Crystal & Space group & Theory & Remark & ΔE$_{mix}$ vs. R3m LiGeP and R3m LiGeAs [meV per atom] \\
\hline
As$_3$Ge$_4$Li$_4$P & R3m & r2SCAN & doubtful: the cell and its end members may not have kept one structure & 3.073 \\
Li2Ge2AsP & Pm & LDA & doubtful: it includes the strain energy of another functional's geometry & 4.101 \\